First-principles data

With r2SCAN, we obtain for ruthenium monosilicide [Pm-3m, cubic] ((110)[001] shear at a constant hydrostatic pressure of 8 GPa, other stress components relaxed, stress and strain relative to the hydrostatic state) (remark: not checked against measurements; in r2SCAN an instability sets in before the peak) a theoretical shear strength at the first true-stress peak of 20.1 GPa and a critical engineering shear strain at the stress peak of 28 %.
With PBEsol, we obtain for vanadium trialuminide [I4/mmm, tetragonal] (D022 structure, shear on the (001) plane in the [110] direction, remaining stresses relaxed to zero) (remark: the same calculation in r2SCAN missed its lab check; in r2SCAN an instability sets in before the peak) a theoretical shear strength at the first true-stress peak of 16.9 GPa.
Calculations on tantalum nitride [P-62m, hexagonal] (ε phase, shear on (01-10) toward [2-1-10] with the other five stress components relaxed) with PBEsol (remark: the same calculation in r2SCAN missed its lab check) yield a theoretical shear strength at the first true-stress peak of 33.2 GPa.
Calculations on beryllium telluride [F-43m, cubic] (fully relaxed (111)[1-10] shear deformation) with r2SCAN (remark: this method missed its lab check) yield a theoretical shear strength at the first true-stress peak of 7.88 GPa and a τ_ideal/G of 0.218.
Calculations on rhenium [P63/mmc, hexagonal] (fully relaxed (10-10)[-12-10] shear deformation) with PBEsol (remark: the same calculation in r2SCAN missed its lab check; in r2SCAN the structure is unstable, or nearly so, even before it's strained; earlier instabilities weren't tested) yield a theoretical shear strength at the first true-stress peak of 16.4 GPa.
Calculations on an ordered alloy with B substituting for 1 of 8 Al atoms in aluminum nitride [P63mc, hexagonal] (wurtzite-type, uncharged Al7BN8 cell in space group P3m1, under pure shear stress along [-12-10] on (10-10), remaining stresses relaxed) with r2SCAN (remark: not checked against measurements; the structure may change to another form before the highest stress; earlier instabilities weren't tested; the guest probably rearranges at a first, lower peak) yield an ideal shear strength (a later, higher peak of the true stress) of 16.2 GPa.
With HSE06 on r²SCAN geometries, we obtain for BeO [P63mc] (wurtzite structure, in shear on (0001) along [1-100], other stresses relaxed) (remark: the same calculation in r2SCAN missed its lab check) a τ_ideal (est. at r2SCAN γ_peak) of 27.6 GPa.